Simulation summary

* rhombohedral AsIn4P2Sb (R3m): MACE-MPA-0 (machine-learned potential) cell volume per atom 29.6 Å³/atom
* tetragonal scandium tantalate (P-4m2), at 1.5 GPa: MACE-MPA-0 (machine-learned potential) cell volume per atom 10.7 Å³/atom
* triclinic AlGa2InN6Y2 (P1), -0.8% biaxial strain in the (001) plane: PBE cell volume per atom 13.9 Å³/atom
* rhombohedral Ag2AuInPd (R3m), -3.6% biaxial strain in the (0001) plane: r2SCAN cell volume per atom 17.3 Å³/atom